Calculated properties

Within r2SCAN+rVV10, LaPdSb (space group P63mc) is found to have a wavelength at the reflectance minimum of 490 nm and a dip reflectivity R_dip of 38 %.

cubic YSc₃Fe (space group Pm-3m) was studied in r²SCAN (remark: metallic, and in good metals electrons carry most of the heat), where its K/G equals 1.92, its speed of sound (longitudinal) equals 4.88 km s⁻¹, its shear wave velocity equals 2.70 km s⁻¹, its mean sound velocity vm equals 3.01 km s⁻¹, its Debye temperature θD equals 310 K and its minimum lattice thermal conductivity equals 0.69 W m⁻¹ K⁻¹.

orthorhombic CsK₂BS₃ (space group Pmmn) was studied in r2SCAN+rVV10, where its first-neighbor distance r(B–S) equals 1.82 Å, its first-neighbor distance r(K–S) equals 3.06 Å and its first-neighbor distance r(Cs–S) equals 3.61 Å.

hexagonal ScAlCO (space group P6₃mc) was studied in GW (G₀W₀@r2SCAN), where its theoretical VBM–CBM gap equals 2.6 eV.

hexagonal LaPuCl₆ (space group P-6) was studied in HSE, where its theoretical smallest direct gap equals 3.43 eV.

Within r²SCAN, monoclinic Mg₃AuGa (space group C2/m) is found to have a DOS at the Fermi level (SOC included) of 0.33 per eV per atom.

Within r²SCAN, cubic ScPdAgIn (space group F-43m) is found to have an average net Bader charge per Sc atom of 1.60 e, an average net Bader charge per Pd atom of -1.10 e, an average net Bader charge per Ag atom of -0.66 e and an average net Bader charge per In atom of 0.16 e.

Within r²SCAN, orthorhombic NiIrSi₂ (space group Pmc2₁) (remark: metallic, and in good metals electrons carry most of the heat) is found to have a K/G of 2.19, a speed of sound (longitudinal) of 5.78 km s⁻¹, a shear wave velocity of 3.08 km s⁻¹, a mean sound velocity vm of 3.44 km s⁻¹, a Debye temperature θD of 434 K and a minimum lattice thermal conductivity of 1.2 W m⁻¹ K⁻¹.

Within r²SCAN, orthorhombic Na₂PdSiP₂ (space group Ibam) is found to have a first-neighbor distance r(Si–P) of 2.31 Å, a first-neighbor distance r(Pd–P) of 2.59 Å and a first-neighbor distance r(Na–P) of 2.82 Å.

Within r2SCAN+rVV10, rhombohedral Ba₂SrZn₂Ga₂ (space group R-3m) is found to have a net magnetization of 0.016 T and a spin polarization at the Fermi level of 49 %.

monoclinic GeSbSe (space group C2/m) was studied in r2SCAN+rVV10 shifted to the HSE06 gap, where its refractive index n (λ → ∞) equals 3.59, its ε∞ equals 12.9, its 589 nm refractive index equals 4.07, its birefringence Δn at long wavelengths equals 0.490, its Δn(589 nm) equals 0.658 and its direct absorption onset at α = 1 μm⁻¹ equals 1.16 eV.

ScCo2Al10 (space group Cmcm) was studied in r²SCAN, where its mean Sc Bader volume equals 12.1 Å³, its mean Co Bader volume equals 28.2 Å³ and its mean Al Bader volume equals 12.4 Å³.

Within r²SCAN, hexagonal Y₃Pd₂Ga₃Ge (space group P-62m) is found to have a DOS at the Fermi level of 0.31 per eV per atom.

Within r²SCAN, orthorhombic Zr₃Ir₂PdZnIn₂ (space group Amm2) is found to have a theoretical VBM–CBM gap of 0.0 eV.

cubic FeRh₆Ir (space group Fm-3m) was studied in r²SCAN, where its mean Fe Bader volume equals 9.9 Å³, its mean Rh Bader volume equals 14.0 Å³ and its mean Ir Bader volume equals 15.3 Å³.

trigonal Nb₂W₃Mo₄ (space group P-3m1) was studied in r²SCAN, where its elastic tensor component C11 equals 424 GPa, its elastic tensor component C12 equals 179 GPa, its elastic tensor component C13 equals 204 GPa, its elastic tensor component C33 equals 382 GPa, its elastic tensor component C44 equals 142 GPa and its elastic tensor component C14 equals -26.1 GPa.